We ran ωB97M-V/SMD//B3LYP-D4 on the first activated complex in the rupture of the Ga-Sb bond of the GaSb model cluster GaCl2(H2O)-SbH2 by H2O in aqueous medium (3 further explicit waters, in pure water, hydrolysis; at this point: H transfer) and found that its Wiberg bond order (WBO) of the gallium–antimony bond to the leaving group is 0.85, its IAO-derived charge of the gallium center is 0.74 e and its q_IAO(leaving Sb) is 0.51 e.
We ran ωB97M-V/SMD//B3LYP-D4 on the second transition state in the aqueous oxidation of the Ga-Sb bond of GaCl2(H2O)-SbH2 (a cluster model of GaSb) by H2O2 (3 further explicit waters, etchant at 1 mol/L, multistep oxidation; at this point: Ga-O forms and Ga-Sb breaks) and found that its Wiberg bond order (WBO) of the gallium–antimony bond to the leaving group is 0.65, its IAO-derived charge of the gallium center is 0.80 e, its q_IAO(leaving Sb) is 1.11 e and its Wiberg bond index of the forming Ga–O bond is 0.09.
We ran ωB97M-V/SMD//B3LYP-D4 on the first transition state in the aqueous cleavage of the Ga-Sb bond of Ga(OH)2(H2O)-SbH2 (a cluster model of GaSb) by acid hydrolysis with H3O⁺ (3 further explicit waters, etchant at 1 mol/L, hydrolysis; at this point: 3 H transfers) and found that its Wiberg bond order (WBO) of the gallium–antimony bond to the leaving group is 0.84, its IAO-derived charge of the gallium center is 1.10 e and its q_IAO(leaving Sb) is 0.43 e.